non-crystalline Ta3N5, reaction Ta-N + HCl → Ta-Cl + H-N of one molecule with one Ta-N bond, single representative site, r(Ta–N) = 2.04 Å, 5 N on the attacked Ta, 4 Ta on the leaving N, angles to the bond 97°/98°/140° / r2SCAN on r2SCAN+rVV10 geometries (remark: the same calculation in r2SCAN+rVV10 missed its lab check on reaction energies; a learned potential made the glass; other bonds change too; the search is unsure in glasses with a metal; the molecule splits at another bond first; the attacked bond doesn't fully break) / energy of reaction from the separated gas molecule and glass, negative when energetically favored: 1.74 eV
ZrF4(100) in the β phase, ligand transfer F* + B(CH3)3 → CH3* + BF(CH3)2, which hands CH3 to a top Zr atom (originally bonded to 6 F), 1.54 nm^2 surface supercell / HSE06-D3(BJ)//r2SCAN+rVV10 (remark: not checked against measurements) / adsorption energy of the reactant in the initial state, negative when bound: -0.31 eV / ΔE_rxn (separated reactants → separated products): 0.71 eV / energy of the adsorbed product state with respect to the separated reactants: -0.02 eV / product desorption energy: 0.74 eV
substitutional Mo on Rh sites at the RhAl(110)/O-terminated α-quartz SiO2(0001) coincidence interface, area per solute 1.25 nm², supercell with 10:6 surface cells, rotation angle 0°, in-plane strains in SiO2 of 0.9% and -1.1% / RPBE (remark: not checked against measurements; an idealized interface, with no sites tried inside the SiO2; the partner has distorted) / min E_seg vs. substitutional solute in bulk RhAl (E_seg < 0: segregation favored): -1.62 eV
bare C54-TiSi2(001), Cl atom (bonded to P; one of 3 alike) of intact adsorbed PCl3, coverage 0.64 per nm² / PBEsol ΔSCF on r2SCAN+rVV10 geometries (remark: its lab check passed, but had no case like this; the thin slab distorts; the surface is metastable, as it has a lower form; at best metastable, as a reacted form is lower) / Cl 2p3/2 BE (vs. EF, one-point calibration to experiment): 199.25 eV
pristine ZrN(100), ordered monolayer of the carboxylic acid C5H10O2 (R-COOH → RCOO* + ½ H2, R = butyl), 1-molecule cell, 4.77 molecules/nm² / optB88-vdW on rev-vdW-DF2 geometries (remark: not checked against measurements; noisy by about 0.05 eV) / bare-substrate work function: 2.71 eV
alpha-TeO2 (P41212), Pt on Te's site, in the growth that favours it most, with chemical potentials relative to the elements of 0 eV for Pt and -0.97 eV for Te / r2SCAN with HSE06 band edges (remark: not checked against measurements) / formation energy (charge +1, Fermi level at VBM): 1.93 eV / formation energy (charge 0, Fermi level at VBM): 2.82 eV / formation energy (charge -1, Fermi level at VBM): 4.24 eV / formation energy (charge -2, Fermi level at VBM): 6.05 eV / formation energy (charge -3, Fermi level at VBM): 9.79 eV / defect formation enthalpy with the Fermi energy at midgap: 1.89 eV
dimer-reconstructed Si(100)-(2×1) surface with each dimer atom capped by one I, etch step (*Si)2(*SiI)SiI + Br(g) → (*Si)2SiIBr + *SiI• (Br• breaking the Si-Si dimer bond), 1.18 nm^2 surface supercell / HSE06-D3(BJ)//r2SCAN+rVV10 (remark: not checked against measurements; includes the strain of a crowded layer; without the halogen atom's spin-orbit coupling) / adsorption energy of the reactant in the initial state, negative when bound: -0.67 eV
S on the Si site at the (114)[1-10] symmetric tilt grain boundary in C11b WSi2, Γ = 1/0.82 atoms/nm² / DFT (r2SCAN) (remark: not checked against measurements) / E_seg^FS (substitutional in bulk WSi2 → lowest-energy site on either fracture surface, negative = bound): -3.25 eV